Computed values

We ran HSE06 on trigonal OsTi₂ (P3̄m1) and found that its volume is 15.2 Å³/atom.
When zinc blende BeS is calculated with MS-PBEl, the volume is 14.6 Å³/atom.
We ran r²SCAN on Hg4As5P3 (P1) and found that its volume is 25.9 Å³/atom.
We ran rVV10 on rhombohedral BiS₂Sc₃Te₄ (R3m) and found that its volume is 28.9 Å³/atom.
We ran PBEsol on Hf2VMo2 (R-3m) (+2.4% uniaxial strain along [11-20]) and found that its volume is 17.0 Å³/atom.
We ran AM05 on monoclinic Pb₄S₃Se (C2/m) and found that its volume is 26.5 Å³/atom.
When orthorhombic Bi₃Ga₃InP (Amm2) is calculated with PET-MAD-S 1.6 (machine-learned potential), the volume is 30.6 Å³/atom.
We ran SevenNet-l3i5 (machine-learned potential) on orthorhombic AgAlZr (Amm2) and found that its volume is 18.5 Å³/atom.
When trigonal CuHgSe₂ (P3m1) is calculated with PET-OMAD-S (machine-learned potential), the volume is 23.7 Å³/atom.
When MgSnHg2S4 (Cm) is calculated with HISS, the volume is 24.0 Å³/atom.
When monoclinic Ag₃Al₂AuLa₂Mg₂ (C2) is calculated with PBEsol, the volume is 21.9 Å³/atom.
We ran PBEsol on rhombohedral AlGa₃O₈Zn₂ (R3̄m) ((0001) biaxial strain, ε = +3%) and found that its volume is 10.5 Å³/atom.